DFT results

We ran DFT-r2SCAN on rhodium dissolved at low concentration in V2Mo2C3 in C2/m and found that its enthalpy of solution of Rh substituting for Mo is 1.11 eV, its heat of solution of rhodium on the molybdenum sublattice at the solubility limit is 1.46 eV and its ΔV per Rh-for-Mo substitution is -0.1 Å3.